Computed values

Task: estimate the DFT-r2SCAN result for Nb<sub>3</sub>OsN(301) in Im-3.
Answer: E<sub>surf</sub> 2.38 J/m²

Task: estimate the DFT-r2SCAN result for Zr<sub>2</sub>TiNi<sub>2</sub>(130) in Pnnm (without spin polarization).
Answer: E<sub>surf</sub> 2.03 J/m²

Q: What does r2SCAN+rVV10 give for Cs<sub>3</sub>AsS<sub>4</sub>(111) in Pnma?
A: The E<sub>surf</sub> is 0.28 J/m².

Task: estimate the DFT-r2SCAN result for Mo<sub>2</sub>GaC MAX phase(20-21).
Answer: E<sub>surf</sub> 1.86 J/m²

Q: What does DFT-r2SCAN give for MgWOsZn(221) in F-43m?
A: The E<sub>surf</sub> is 2.13 J/m².

Task: estimate the DFT-r2SCAN result for Cs<sub>2</sub>GaAlTe<sub>4</sub>(130) in C2.
Answer: E<sub>surf</sub> 0.14 J/m²

Q: What does DFT-r2SCAN give for ZrW<sub>2</sub>B<sub>3</sub>(130) in Cmcm?
A: The E<sub>surf</sub> is 2.74 J/m².

Task: estimate the DFT-r2SCAN result for BaCuSi(011) in Immm.
Answer: E<sub>surf</sub> 0.50 J/m²